Calculations on the transition state of the gas-phase reaction Ru(C2H5)Cp(CO)2 + Si(OH)(OSiH3)3 → Ru(C2H5)(OH)(CO)2 + Si(OSiH3)3(cyclo[CHCHCHCHCH]) (singlet path, step 2 of 2; second reactant: a molecular model of a lone silanol; surface modeled: silica) with ωB97X-D3(BJ) (remark: another of the model's groups binds in the highest saddle, which may lie too low) yield a Ru-C distance (bond that the reaction breaks) of 2.46 Å, a Ru-C Mayer bond order (bond that the reaction breaks) of 0.51, a Si-O distance (bond that the reaction breaks) of 2.66 Å, a Si-O Mayer bond order (bond that the reaction breaks) of 0.12, a Ru-O distance (bond that the reaction forms) of 2.07 Å and a Ru-O Mayer bond order (bond that the reaction forms) of 0.53.
Calculations on the gas-phase reaction Ru(C2H5)Cp(CO)2 + Si(OH)3(Si(OH)3) → Ru(Si(OH)3)Cp(CO)2 + Si(OH)3(CH2CH3) (second reactant: a molecular model of an oxygen vacancy, which is an Si-Si bond; surface modeled: silica) with ωB97X-D3(BJ) yield a Ru-C distance (reacting bond in the first reactant) of 2.13 Å, a Ru-C Mayer bond order (reacting bond in the first reactant) of 0.91, a Hirshfeld charge on the Ru in the first reactant of 0.33 e, a Si-Si distance (reacting bond in the second reactant) of 2.32 Å, a Si-Si Mayer bond order (reacting bond in the second reactant) of 0.88 and a Hirshfeld charge on the Si at the reaction site in the second reactant of 0.42 e.